Calculated properties

According to r2SCAN with semicore states, an O atom (bonded to 2 In and 1 Ga at 1.86 to 2.22 Å) in amorphous In-Ga-Zn oxide (In:Ga:Zn = 2:3:1) (defect-free, quenched sample 4) (remark: such values missed their lab check; a learned potential made the glass) has a ¹⁷O QCC (C_Q) of 3.37 MHz. At the r2SCAN with semicore states level, an O atom (bonded to 2 In, 1 Ga and 1 Zn at 1.80 to 2.26 Å) in amorphous indium gallium zinc oxide with an atomic ratio of In:Ga:Zn = 3:1:1 (sample 5, generated by quenching, no defect introduced) (remark: such values missed their lab check; a learned potential made the glass) shows a ¹⁷O QCC (C_Q) of -2.24 MHz. At the DFT (r2SCAN) level, Si on Hf's site next to interstitial H in monoclinic HfO2 (P21/c) (net spin 0 μB at charge +1 and 1 μB at charge 0) (remark: one charge is never the lowest (negative U); one vibration describes it poorly; such values missed their lab check) shows a Huang–Rhys factor in charge state +1, starting from the geometry of charge state 0 of 48, an energy of the effective phonon mode at charge +1, 1D configuration coordinate for the +1/0 transition of 54 meV and an energy of the effective phonon mode at charge 0, 1D configuration coordinate for the +1/0 transition of 30 meV. According to PBEsol + SOC + Landauer transport, the O-doped Σ5 (310)[001] symmetric tilt grain boundary in bcc W (solute in interstitial positions, 6.3 per nm² of boundary area) (remark: the same calculation in r2SCAN missed its lab check on pure metals' clean boundaries; the solute changed the boundary's structure; may not be converged) has a segregation-induced change in GB specific resistance of 0.89 fΩ m², an area-normalized resistance of 2.13 fΩ m², a mean reflection coefficient for electrons of 63.2 % and a Landauer–Büttiker conductance per unit area of 0.2969 ×10¹⁵ S/m². According to hybrid DFT (HSE06), Mn on the Hf site in ordered Hf0.5Zr0.5O2 (Pc) (polar orthorhombic phase, Hf and Zr in alternate (001) planes, charge +1, spin 2, about C1 symmetry, nucleus: O with 1 Mn at 1.87 Å and 2 Zr at 2.07 to 2.22 Å, 1.87 Å from the atom with the most spin) (remark: a state with opposed spins is lower; the ground state is unsure) has a ¹⁷O A-tensor eigenvalue of smallest magnitude of -3.45 MHz, a ¹⁷O HFC principal value Aii (second largest in magnitude) of -4.66 MHz, a ¹⁷O HFC principal value Aii (greatest in magnitude) of 5.78 MHz and an A_iso^core(¹⁷O) of -0.14 MHz. According to DFT-PBEsol, wz-GaN:Li,Ta with 16.7% Li and 16.7% Ta as percentages of all cation sites (fully relaxed, single Ga32Li8Ta8N48 SQS) (remark: not checked against measurements; the gap is narrow, which makes responses unsure) has a √(C33^D/ρ) of 5.29 km/s. According to rev-vdW-DF2, the band of the bend of OH bonded to Hf (the lower in wavenumber of 2 such; one mode per cell) at the reacting site after the step O-Hf(NEtMe)(OH)2* + H2O → O-Hf(OH)3* + HNEtMe (earlier: Hf(NEtMe)4 binds at O-H and loses NEtMe as HNEtMe, then H2O replaces the grafted group's NEtMe with OH, releasing HNEtMe (twice)) on α-cristobalite SiO2(101) with 4.9 single silanols per nm² (1.6 nm² cell) (remark: such values missed their lab check in r2SCAN+rVV10; the product may have lower forms; less sure, as it couples to atoms that were held) has a harmonic frequency ω of 626 cm⁻¹. At the r2SCAN+rVV10//rev-vdW-DF2 level, the surface reaction CH3CH2I_ads → CH2CH2I_ads + H_ads on Mo(110) with 10.7 × 10¹⁴ cm⁻² of preadsorbed O (in-plane cell area 1.12 nm²) (remark: the same calculation in rev-vdW-DF2 missed its lab check on clean surfaces' barriers; the layer has a lower arrangement that the search missed; the barrier may be too high, as the path starts above the reactants' lowest state; the layer rearranges into a higher form than its reference, and a lower one may exist; the clean surface's value is doubtful; further bonds break past the saddle) shows a coverage-induced shift of the transition-state energy from its clean-surface value, both relative to the gas phase of 1.39 eV. According to DD-PBE0 on HSE06 geometries, a complex of N on the P site and O on the P site in zinc-blende indium phosphide (charge 0, spin 1/2, about Cs symmetry, nucleus: In with 1 N at 2.25 Å and 2 P at 2.63 Å, with the most spin) (remark: the isotropic part lacks core polarization) has a ¹¹⁵In isotropic hyperfine constant of 3021 MHz and a ¹¹⁵In anisotropic HF coupling A_aniso (A∥ = A_iso + 2A_aniso) of 73.2 MHz. At the RPBE level, a lone P ad-atom on Ag(100) (remark: the same calculation in r2SCAN+rVV10 missed its lab check on barriers) shows a lowest hopping diffusion barrier of 0.966 eV. At the HSE06 on r2SCAN geometries level, an O atom (bonded to 1 In and 2 Ga; 3.01 Å from the defect) at an O vacancy with one H 4.3 Å away (charge -1; as H on metal; the missing O was bonded to 1 In and 2 Ga; the metals nearest to the vacant site are Ga at 1.6 Å, Ga at 1.7 Å, In at 1.8 Å, Ga at 2.7 Å and Ga at 4.2 Å) in amorphous In-Ga oxide (In:Ga = 1:1) (remark: such values missed their lab check; a learned potential made the glass; metals trap two of the electrons, and in HSE06 such forms are almost never as stable as charge +1) shows a ¹⁷O QCC (C_Q) of 5.69 MHz. According to r2SCAN on r2SCAN+rVV10 geometries, the reaction La-O + H2O → La-OH + H-O of one molecule with one La-O bond in a-La2O3 (attack at the La of one LaO7 unit, on a typical 2.34 Å bond whose leaving O is shared by 4 La at 96°, 102° and 102° to it) (remark: not checked against measurements; a learned potential made the glass; other bonds change too; the search is unsure in glasses with a metal) has a ΔE(free molecule + empty glass → pre-reaction complex) of 0.43 eV. At the PBEsol on rescaled r2SCAN geometries level, a substrate-free layer, 0.76 nm thick, parallel to the (111) plane of cobalt monosilicide (CoSi) (P213) (N-covered top face (3 atoms per nm², ordered), Co termination cut 0.71 Å above the next Si layer, opposite face unlike it, 12 atomic planes, current along [1-21] at 300 K) (remark: not checked against measurements; functionals differ widely on its moments) shows a width-normalized ballistic conductance of 2.63 G₀/nm, a ballistic conductance normalised to cross-sectional area of 0.268 ×10¹⁵ S/m², an area-normalized ballistic conductance relative to bulk of 3.49, a (σ/τ)/(σ/τ)_bulk at equal constant τ of 2.46, a ratio of majority-spin to total ballistic conductance of 60 % and a ballistic conductance ratio G/G_clean (same crystallographic direction) of 0.943. At the G0W0@ωB97X-D3(BJ)//ωB97X-D3(BJ) level, gaseous MgMe (name: methylmagnesium) (remark: not checked against measurements) shows a binding energy of occupied level 1 counted down from the HOMO, degenerate levels counted once of 6.8 eV, a binding energy of occupied level 2 counted down from the HOMO, degenerate levels counted once of 9.2 eV, a binding energy of occupied level 3 counted down from the HOMO, degenerate levels counted once of 10.0 eV, a binding energy of occupied level 4 counted down from the HOMO, degenerate levels counted once of 13.2 eV and a binding energy of occupied level 5 counted down from the HOMO, degenerate levels counted once of 21.0 eV. According to DFT-PBEsol, grain-boundary diffusion of Ge along the Σ11 (113)[1-10] symmetric tilt boundary of fcc Cu (remark: the same calculation in r2SCAN missed its lab check) has a segregation energy relative to the most stable site in bulk Cu (negative = favourable) of -0.15 eV. According to DFT (LDA), a bilayer of HfSSe (S-Hf-Se from the bottom) on HfSSe (Se-Hf-S from the bottom) sliding from AcB CaB to AcB AbC stacking (anion positions in capital letters, lowest atomic plane first) (remark: not checked against measurements) has a C11 (2D, monolayer) of 80.6 N/m and a C12 (2D, monolayer) of 15.5 N/m. At the PBEsol on HSE06 geometries level, a complex of Li on the Zn site and Na on the Zn site in B4 zinc oxide (charge -1, spin 1/2, about C1 symmetry, nucleus: O with 2 Zn at 1.99 to 2.01 Å, 1 Li at 2.04 Å and 1 Na at 2.28 Å, with the most spin) shows an isotropic part of the ¹⁷O hyperfine tensor of -15.5 MHz, a ¹⁷O anisotropic hfi parameter (A∥ − a)/2 of -54.0 MHz, a quadrupolar coupling constant χ of oxygen-17 of -3.77 MHz and a Voronoi spin population of the atom of 0.380 electrons. According to HSE06-D3(BJ)//r2SCAN+rVV10, the reaction OH* + H* → H2O(g) (recombinative desorption) at an adatom and the nearest rest atom (N-H and Ga-OH) on GaN(0001)-2x2 (N adatoms, otherwise H-covered) (A = 1.05 nm² per surface cell) (remark: not checked against measurements; other bonds change too) has a net reaction energy to the desorbed, separated products of 3.57 eV, a reaction energy, final state = products on the surface before desorption of 0.00 eV and a desorption energy of the gaseous product of 3.56 eV. At the hybrid DFT (HSE06) level, Pd on Ge's site in rutile GeO2 (P42/mnm) (charge -1, spin 1/2, about C2h symmetry, nucleus: O with 2 Ge at 1.84 to 1.87 Å and 1 Pd at 1.97 Å, 1.97 Å from the atom with the most spin, mean of 2 alike) shows an isotropic part of the ¹⁷O hyperfine tensor of -16.1 MHz, a ¹⁷O anisotropic hfi parameter (A∥ − a)/2 of -2.47 MHz, a quadrupolar coupling constant χ of oxygen-17 of 9.06 MHz, a ηQ of 0.17, a Voronoi spin population of the atom of 0.009 electrons and a site-projected net spin of s character (PAW sphere) of 0.002 electrons. According to LAK on r2SCAN geometries, an O atom (neighbours Ga at 1.83 Å (which has 4 O), Ga at 1.92 Å (3 O), In at 2.14 Å (6 O); 3.02 Å from the defect) at an O vacancy holding one H (charge -1; as H on metal; the missing O was bonded to 1 In and 2 Ga; nearest metals Ga at 1.3 Å, Ga at 1.8 Å, In at 2.4 Å, Ga at 3.1 Å and Ga at 3.6 Å) in amorphous In-Ga oxide (In:Ga = 1:5) (remark: such values missed their lab check; a learned potential made the glass; the structure isn't a minimum in HSE06; it may ionize in a larger cell; metals trap two of the electrons, and in HSE06 such forms are almost never as stable as charge +1) has a ¹⁷O QCC (C_Q) of 3.42 MHz and an asymmetry parameter η of the electric field gradient tensor of 0.84. At the r2SCAN on r2SCAN+rVV10 geometries level, a surface Al atom (bonded to 5 O, and to F of the adsorbate; level with the adsorbate-free surface's top heavy atom) beside reacted HF (split into F (on Al) and H (on O)) on bare, unpassivated (1-102) surface of the α polymorph of Al2O3 (adsorbate coverage of 0.82 per nm²) (remark: other products may be lower) shows a Bader effective charge of aluminum in the ground state of 2.52 e and a QTAIM charge of Al in the presence of the core hole, including the hole's charge of 2.97 e. At the HSE06//r2SCAN+rVV10 level, the reaction H(surface) + 1/2 Cl2(g) → Cl(surface) + 1/2 H2(g) on H-terminated Ge(111) (one H per top Ge atom) with 2.4 H per nm² replaced by Cl (surface area of 1.25 nm² per cell) (remark: r2SCAN+rVV10 missed its lab check on metals) shows a coverage-averaged reaction energy, 0 → this coverage of -1.51 eV. At the hybrid DFT (HSE06) level, a Si dangling bond back-bonded to three O atoms near the interface of SiO2 on Si0.5Ge0.5(001) strained to Si (3.6 Å into the amorphous SiO2 from interface 2, total charge 0, reaction: Si-Cl + H2O → Si-OH + HCl) (remark: one path at one site in one model; not checked against measurements) shows a transition-state energy relative to the isolated neutral passivated site and gas-phase H2O of 1.21 eV and a final-state energy relative to the isolated neutral passivated site and gas-phase H2O of -0.13 eV. According to RPBE//rev-vdW-DF2, the reaction Al(CH3CH(CH2)CH3)(Me-amd)* → Al(Me-amd)* + CH3CH(CH2)CH3* on Al/Cu-terminated η2-CuAl(001) (axes b < c < a) (Me-amd: N,N'-dimethylacetamidinate) (remark: this method puts whole depositions too far uphill) has an energy change of the surface reaction, each species adsorbed on its own of 0.73 eV. At the PBE0-D3(BJ)/SMD//B3LYP-D4 level, Si(OH)3–CH3 + HF (aqueous Si–C cleavage, low-k organosilicate cluster model) (etchant at 1 mol/L, no additional explicit waters, associative path) (remark: this method missed its lab check) shows a Gibbs free energy barrier at 25 °C (largest rise from the reactants or any preceding minimum) of 152.4 kJ mol⁻¹ and a log₁₀(k_TST/s⁻¹) per bond (25 °C, [etchant] = 1 M) of -13.9. According to CCSD(T)//ωB97X-D3(BJ), the gas-phase dissociative ionization e⁻ + InBr3(OMe2) → InBr2(OMe2) + Br⁺ + 2 e⁻ (remark: not checked against measurements) has a thermochemical onset at 0 K of 15.12 eV. According to PBE0-D3(BJ)//ωB97X-D3(BJ), the gas-phase ion-pair formation e⁻ + Cu(acac)(PMe3) → Cu(PMe3)⁺ + acac⁻ + e⁻ (acac: acetylacetonato) (remark: not checked against measurements) has a thermochemical onset at 0 K of 6.66 eV. According to LAK on r2SCAN geometries, an O atom (bonded to 3 Ga at 1.87 to 1.92 Å) in amorphous Ga2O3 (sample 6, generated by quenching, no defect introduced) (remark: such values missed their lab check; a learned potential made the glass) has a ¹⁷O QCC (C_Q) of 5.81 MHz. At the LAK on r2SCAN geometries level, a Zn atom (neighbours O at 1.90, 2.05 and 2.09 Å; nearest metal Zn at 2.65 Å; 1.9 Å from the defect) at an O vacancy holding one H (charge 0; as H on metal; the missing O was bonded to 1 Ga and 3 Zn; nearest metals Zn at 1.8 Å, Ga at 1.9 Å, Zn at 1.9 Å, Zn at 2.0 Å and Zn at 3.7 Å) in amorphous GaZnO_x (Ga/Zn = 1/1) (remark: a learned potential made the glass; it may ionize in a larger cell; this form is never the stable one in HSE06) shows a spin-up minus spin-down s-electron count in the atomic PAW sphere of 0.084 electrons, a p contribution to the atom's net spin in its projector augmented-wave (PAW) sphere of 0.062 electrons and an atomic d spin population ρd within the PAW radius of 0.005 electrons. According to optB88-vdW//rev-vdW-DF2, the reaction Zn(C2H5)2* → Zn(C2H5)* + C2H5* on Ir(111) precovered with 2.5 Me-amd per nm² (1.61 nm² cell, Me-amd: N,N'-dimethylacetamidinate) (remark: the same calculation in rev-vdW-DF2 missed its lab check on clean surfaces' barriers; an adsorbed state may be short-lived; the saddle is mainly another motion than the bond's breaking) has an energy barrier for the surface reaction from the adsorbed initial state of 0.07 eV. According to r2SCAN+rVV10, one Ne atom in a-Sc2O3 (at one cell's bottleneck, in a ring of 5 Sc and 5 O atoms, centred 1.52 Å from the nearest atom of the undisturbed glass, closest contact Ne to Sc 2.18 Å) (remark: a learned potential made the glass; bonds of the glass change; one of the path's saddles is unconfirmed, so the barrier may be too low; a lower path may be missing) has a jump length across the barrier of 4.9 Å, a maximum net host-atom displacement Δr_max for the jump of 0.5 Å, an activation energy for that single hop out of the shallower well (coarser computational settings) of 1.05 eV and a hopping barrier for that one jump from its deeper minimum, using coarser settings of 1.12 eV. According to HSE06 on r2SCAN+rVV10 geometries, 2H-MoSe2 (P63/mmc) with Cl on 2.08% of the Se sites (6.7×10²⁰ cm⁻³) (bulk layered crystal, periodic array of neutral dopants, at the undoped r2SCAN+rVV10 lattice, site symmetry 3m, no spin-orbit coupling) (remark: not checked against measurements; another form is close in energy, and other methods may prefer it; unreliable, as the coarse k-mesh may polarize the carriers falsely) has a VB edge exchange splitting (minority spin minus majority spin) of 0.017 eV.